Calculated properties

Task: estimate the r2SCAN+rVV10 with HSE06 band edges result for a Cu(110) contact to Bi2Sn2O7(110) (remark: this method failed a lab check: a barrier's change between two metals on one substrate).
Answer: ΦBn 0.44 eV

Q: What does r2SCAN+rVV10 with HSE06 band edges give for a Sr3SnO(111) contact to BiPO4(0001) (remark: this method failed a lab check: a barrier's change between two metals on one substrate)?
A: The ΦBn is 1.35 eV.

Task: estimate the r2SCAN with HSE06 band edges result for InGaAs2(110) contacted by IrO2 (remark: this method failed a lab check: a barrier's change between two contacts on one III–V crystal; this method failed a lab check: a barrier's change between two nitrides or other such compounds on Si or Ge).
Answer: ΦBn 0.39 eV and ΦBp 0.13 eV

Q: What does r2SCAN+rVV10 with HSE06 band edges give for Al(111) on AlPO4(10−12) (berlinite structure)?
A: The ΦBn is 2.53 eV.